First-principles data

| crystal | symmetry | system | method | surface energy [J/m2] |
|---|---|---|---|---|
| (10-10) V<sub>2</sub>Ru<sub>3</sub>Ir<sub>3</sub> surface | P-6m2 | - | r²SCAN | 2.76 |
| (111) SrCaLaBiO<sub>6</sub> surface | Pc | - | r²SCAN | 1.10 |
| (101) Bi<sub>2</sub>B<sub>3</sub>Br<sub>3</sub> surface | P1 | - | r2SCAN+rVV10 | 0.14 |
| Mn8CoNiPt6 | Cmmm | (100) surface | r²SCAN | 2.09 |